DFT results

Y2Zn2O5 (P21/c) by r²SCAN => energy of formation -2.8 eV per atom
Bi2Ag4Mg (C2/m, no. 12), spin-unpolarized by r²SCAN+rVV10 => energy of formation 0.0 eV per atom
TiW2O7 (Pc) by r²SCAN+U+rVV10 => energy of formation -2.4 eV per atom
GaC3N5 (Pmmn, no. 59) by r²SCAN+rVV10 => energy of formation 0.0 eV per atom